First-principles data

According to GAM, neutral Ag on the In site in Pd2Au3AgIn3 (P-62m) (supercell size: 27 atoms) has an electronic density of states near the Fermi level (within about 0.4 eV) of 0.334 states/eV per atom.
At the hybrid DFT (HSE06) level, a neutral C vacancy in MgCo6GaC2 (Fm-3m) (40-atom cell) shows an electronic density of states near the Fermi level (within about 0.4 eV) of 0.320 states/eV per atom, a spin polarization near the Fermi level of -29.86 %, a total magnetic moment per cell of 31.45 μ_B and a largest single-site spin moment (m_max) of 1.780 μ_B.